(100) Pd₇InGe₂ surface [I4/mmm, #139], film thickness 4.0 Å; HSE06 hybrid DFT (remark: doubtful: it includes the strain energy of another functional's geometry); surface energy: 1.31 J m⁻²
Ge2SbTe4 [C2/m], (110) surface, 11.6 Å film; DFT (PBEsol); surface energy: 0.31 J m⁻²